Calculated properties

According to GGA-PBEsol, Ti substituting for Zr in a sheet of HfZrN2Cl2 (1 in 4) (remark: doubtful) has a CBM depth below vacuum of 4.92 eV. At the GGA-PBEsol level, a (001)-oriented surface of orthorhombic bismuth(III) phosphate (BiPO4) [Cmcm] (10.8 Å thick film) shows a CBM depth below vacuum of 3.39 eV. At the GGA-PBEsol level, the (110) surface of rutile TiO2 [P42/mnm] (12.9 Å film) shows a CBM depth below vacuum of 5.20 eV. When TiO2 (rutile, P42/mnm) is measured, the electron affinity is 3.9 eV (approximate). According to GGA-PBEsol, the (11-20) surface of CaCdAsBr [P-6m2] (9.6 Å film) has a CBM depth below vacuum of 3.04 eV. According to r2SCAN+rVV10, a two-dimensional structure of 3R-molybdenum(IV) sulfide (1 monolayer) has a CBM depth below vacuum of 4.23 eV. Measurements on MoS2 (P63/mmc) find an electron affinity of 4 eV. At the LDA level, the (100) surface of BPS4 [I-4] (7.9 Å film) shows a CBM depth below vacuum of 3.40 eV. According to GGA-PBEsol, rhombohedral ordered Ga0.4Al0.6As(11-20) [R3m] (8.1 Å thick film) has a CBM depth below vacuum of 4.04 eV. According to LDA, a two-dimensional structure of rhombohedral antimony tritelluride (Sb2Te3) [R-3m] (layer count 3) has a CBM depth below vacuum of 4.56 eV. According to PBE+D3(BJ), a two-dimensional structure of trigonal GeSSe [P3m1] (1 monolayer) (remark: doubtful) has a CBM depth below vacuum of 5.86 eV. At the GGA-PBE level, a (001)-oriented film of scandium mononitride (ScN) (approx. thickness 14 Å, In instead of the outermost Sc) shows a CBM depth below vacuum of 3.75 eV. According to GGA-PBEsol, a (100)-oriented surface of monoclinic magnesium metasilicate (MgSiO3) [C2/m] (12.6 Å thick film) has a CBM depth below vacuum of 3.39 eV. According to GGA-PBEsol, hexagonal ordered Ge0.75Si0.25(10-10) [P63mc] (H-terminated 3.4 Å slab) has a CBM depth below vacuum of 3.24 eV. According to PBE+D3(BJ), a sheet of Mo3SSe3Te2 [Cm] (1 layer) (remark: doubtful) has a CBM depth below vacuum of 3.79 eV. At the GGA-PBEsol level, trigonal GeSi2(11-20) [P3m1] (H-terminated 3.9 Å slab) shows a CBM depth below vacuum of 2.95 eV. According to PBE+D3(BJ), the (11-20) surface of Mg5S3Se2 [R3m] (8.2 Å film) has a CBM depth below vacuum of 3.11 eV. At the HSE06 level, a two-dimensional structure of SnCdCl6 shows a CBM depth below vacuum of 4.62 eV. According to HSE06@PBE, cubic aluminum nitride(110) [F-43m] (7.7 Å thick film) has a CBM depth below vacuum of 2.82 eV. As measured, AlN (P63mc) has an electron affinity of 1.9 eV. At the LDA level, monoclinic indium germanate(110) (10.6 Å thick film) shows a CBM depth below vacuum of 6.30 eV. According to GGA-PBE, rhombohedral ordered In0.5Al0.5N(11-20) [R3m] (5.0 Å thick film) has a CBM depth below vacuum of 4.42 eV. At the GGA-PBE level, monoclinic ordered Cd0.5Zn0.5Se(010) [Cm] (10.3 Å thick film) shows a CBM depth below vacuum of 4.04 eV. At the r²SCAN level, a (10-10)-oriented surface of rhombohedral potassium bismuth sulfide (KBiS2) [R-3m] (7.2 Å thick film) shows a CBM depth below vacuum of 4.18 eV. At the GGA-PBE level, the (10-10) surface of wurtzite MgTe [P63mc] (12.0 Å film) shows a CBM depth below vacuum of 3.40 eV. At the WC level, cubic gallium(III) phosphide(110) (7.8 Å thick film) shows a CBM depth below vacuum of 4.22 eV. Measurements on it find an electron affinity of 3.45 eV (single crystal, (110) face, cleaved surface, approximate preliminary value, photoemission). According to r²SCAN, the (110) surface of Si2N2O [Cmc21] (14.2 Å film) has a CBM depth below vacuum of 2.62 eV.